Formula & Symmetry & Case & Method & Remark & Theoretical band gap [eV] & expt. \\
\hline
CaCu5-type SrPt$_5$ & - & -2.4% (10$\bar{1}$0) biaxial strain & WC & - & 0.00 & - \\
ZnGeS2 & R3m & lattice parameters set to ZnGeSe2 values & HSE06 & - & 1.94 & - \\
Hf$_3$Sb$_2$ & R$\bar{3}$m & - & LDA & - & 0.00 & - \\
In$_3$Ga$_2$P$_2$As$_3$ & R3m & - & PBEsol0 & - & 1.38 & - \\
Zn$_2$Hg$_2$SSe$_3$ & P3m1 & - & HSE06 & - & 0.79 & - \\
Cd$_2$Zn$_4$Se$_3$Te$_3$ & P3m1 & - & PBEsol & doubtful: the gap is so narrow that the bands may be crossed or inverted & 0.05 & - \\
aluminum nitride & - & - & HSE06 & - & 5.63 & band gap = 6.02 eV (wurtzite, 298 K) \\
cubic ceria & - & - & HISS & - & 4.28 & band gap = 3.2 eV (approximate value) \\
Mo$_5$Ge$_2$Si$_3$ & P4/mmm & - & HSE12s & - & 0.00 & - \\
LuGa$_2$AlO$_6$ & R$\bar{3}$ & - & r2SCAN & - & 4.03 & - \\
Cs$_2$TaOBr$_5$ & I4mm & - & HSE06 & - & 3.08 & - \\
TaVSi$_4$ & Cm & lattice parameters set to TaNbSi$_4$ values & MS2 & - & 0.00 & - \\
TiWGe & P$\bar{6}$2m & - & HSE03 & - & 0.00 & - \\
MoAg$_2$Cu & I4/mmm & lattice parameters set to MoRh$_2$Cu values & HSE06 & - & 0.00 & - \\
WSiC$_2$ & Pmc2$_1$ & lattice parameters set to TiSiC$_2$ values & PBEsol & doubtful: it relaxed to a cell whose proportions differ from the given one's by over 8% & 0.00 & - \\
barium gallate & P2$_1$ & - & HSE06 & - & 4.95 & - \\
Ga$_6$P$_2$As$_3$Sb & P$\bar{4}$m2 & +1% (001) biaxial strain & B3PW91 & - & 1.50 & - \\
BaCuPF & P4/nmm & lattice parameters set to BaMnPF values & HSE06 & - & 0.00 & - \\
MgSc2In & Pmmm & - & optB88-vdW & - & 0.00 & - \\
CsSnF$_2$Br & Cm & +1.5% axial strain in the [010] direction & PBEsol+D3(BJ) & - & 3.13 & - \\
AgAsO2 & P21/m & - & EV93 & - & 1.89 & - \\
ZnGa$_2$SnN$_4$ & I$\bar{4}$2m & - & PBEsol & - & 0.68 & - \\
CdGa$_4$P$_4$Se & R3m & +1% strain along the [0001] axis, no transverse cell relaxation & HSE06 & - & 2.06 & - \\
BeCdZn$_2$Te$_4$ & Cm & - & PBEsol & - & 1.36 & - \\